Calculated properties

Crystal; System; Theory; Remark; Magnetic moment of Be [μB]; Distance from Be to its nearest atom [Å]
substitutional Be on the W site in amorphous W36Si14N50; avg. over sites; r2SCAN; a learned potential made the glass; 0; 1.66